Compound, Space group, Case, Theory, Remark, Result
HfN, No. 225, coherent twin on (111) whose composition plane is an anion layer, r2SCAN, rough, expansion normal to the fault plane 0.19 angstrom
GaAs, F-43m, "twin lamella three spacings thick on (111), both faces together", r2SCAN, -, "expansion normal to the fault plane 0.03 angstrom; electron potential energy discontinuity at the fault, positive if higher on the cation-face side -0.002 eV"
Pb, No. 225, "three-layer twin on (111), both faces together", r2SCAN, rough, expansion normal to the fault plane 0.01 angstrom
SiC, No. 216, "coherent twin boundary with (111) as the twin plane, a rotation twin, with 10×10²⁰ free holes per cm³", r2SCAN, -, expansion normal to the fault plane 0.009 angstrom